{"compound": "α-cristobalite SiO2 (101) with silanol number α_OH = 4.9 nm⁻² (single silanols)", "system": "surface O atom (bonded to Si, and to Mo of the adsorbate; 0.4 Å below the adsorbate-free surface's top heavy atom) beside the adsorbed product of the step O-Mo(NtBu)2(NMe2)* → O-Mo(NtBu)(NMe2)(NH)* + Me2C=CH2 (earlier: Mo(NtBu)2(NMe2)2 binds at O-H and loses NMe2 as HNMe2), coverage 0.61 per nm²", "method": "r²SCAN on r²SCAN+rVV10 geometries", "remark": "the product may have lower forms", "ground-state Bader charge of O [e]": -1.42, "final-state partial charge on O from Bader analysis, including the charge of the core hole [e]": -0.84}
{"compound": "non-crystalline HfO2 carrying 6.7 OH per nm² of surface", "system": "surface O atom (bonded to H and Hf, and to Hf of the adsorbate; level with the adsorbate-free surface's top heavy atom; one of 2 alike) beside intact adsorbed HfCl4, coverage 0.84 per nm²", "method": "r²SCAN on r²SCAN+rVV10 geometries", "remark": "one small patch, and a learned potential made the glass", "ground-state Bader charge of O [e]": -1.33, "final-state partial charge on O from Bader analysis, including the charge of the core hole [e]": -0.82}